DFT results

PBEsol+SOC predicts that Pt2B in P6_3/mmc (+2.25% biaxial strain in the (0001) plane) has a density of states within about 0.2 eV of the Fermi level of 0.560 states/eV per atom. r2SCAN+SOC gives TiIrGe in P-6m2 (+0.75% uniaxial strain along [0001]) a density of states within about 0.2 eV of the Fermi level of 0.667 states/eV per atom, a mean Fermi velocity of 4.107 10⁵ m/s, an energy relative to the unstrained cell of 0.870 meV/atom and a uniaxial stress, positive in tension of 2.373 GPa. r2SCAN gives Ru2VZr in Fm-3m a density of states within about 0.2 eV of the Fermi level of 1.046 states/eV per atom, a mean Fermi velocity of 2.563 10⁵ m/s, a Drude plasma energy (mean over directions) of 3.806 eV and a resistivity times mean free path, ρλ (mean over directions) of 11.90 10⁻¹⁶ Ω m². PBEsol gives PtIr3 in P4/mmm a density of states within about 0.2 eV of the Fermi level of 1.012 states/eV per atom, a mean Fermi velocity of 5.081 10⁵ m/s, a Drude plasma energy (mean over directions) of 7.986 eV, a Drude plasma energy (in the basal plane) of 8.352 eV, a Drude plasma energy (along c) of 7.199 eV and a resistivity times mean free path, ρλ (mean over directions) of 4.768 10⁻¹⁶ Ω m². LDA predicts that Ga3InNAs3 in Pm (+2% biaxial strain in the (010) plane) has a density of states within about 0.2 eV of the Fermi level of 0.081 states/eV per atom, an energy relative to the unstrained cell of 8.615 meV/atom and a mean in-plane stress, positive in tension of 3.284 GPa. OFR2 gives Pt5Mg in P4/mmm (on the lattice of Pt5Ag) a density of states within about 0.2 eV of the Fermi level of 1.213 states/eV per atom. optB88-vdW gives Hf3S2Se3Te in P3m1 (-0.8% biaxial strain in the (0001) plane) a density of states within about 0.2 eV of the Fermi level of 0.184 states/eV per atom. r2SCAN+rVV10 gives MnMo3 in Cmmm a density of states within about 0.2 eV of the Fermi level of 0.776 states/eV per atom, a mean Fermi velocity of 4.676 10⁵ m/s, a spin polarisation near the Fermi level of -5.30 % and a largest spin moment on one atom of 3.103 μB. r2SCAN gives LaPdGeN in P4/nmm a density of states within about 0.2 eV of the Fermi level of 0.395 states/eV per atom. PBEsol gives BaAgN2 in P4/mmm a density of states within about 0.2 eV of the Fermi level of 1.047 states/eV per atom, a mean Fermi velocity of 3.073 10⁵ m/s, a shear modulus (Hill average) of 28.73 GPa, a Young's modulus (Hill average) of 77.39 GPa, an elastic constant C11 of 181.9 GPa and an elastic constant C12 of 98.36 GPa. HSEsol predicts that Ba2Rh2Zn in R-3m (remark: doubtful) has a density of states within about 0.2 eV of the Fermi level of 0.433 states/eV per atom. GFN1-xTB (tight binding) predicts that ZrSe2 in P63/mmc (remark: doubtful: it relaxed to a cell whose proportions differ from the given one's by over 8%) has a density of states within about 0.2 eV of the Fermi level of 1.298 states/eV per atom. r2SCAN-L predicts that NiMoSi2 in P4/nmm has a density of states within about 0.2 eV of the Fermi level of 0.239 states/eV per atom. r2SCAN gives Ga2Pd3 in I4/mmm a density of states within about 0.2 eV of the Fermi level of 0.311 states/eV per atom. PBEsol gives Zn2AgAu2La in P-3m1 (on the lattice of SrAu2AgZn2) a density of states within about 0.2 eV of the Fermi level of 0.600 states/eV per atom, a Drude plasma energy (mean over directions) of 5.092 eV, a Drude plasma energy (in the basal plane) of 5.613 eV, a Drude plasma energy (along c) of 3.845 eV, a resistivity times mean free path, ρλ (mean over directions) of 11.38 10⁻¹⁶ Ω m² and a resistivity times mean free path, ρλ (in the basal plane) of 9.706 10⁻¹⁶ Ω m². r2SCAN+SOC gives SnTe in Pnma (at 4 GPa) a density of states within about 0.2 eV of the Fermi level of 0.056 states/eV per atom.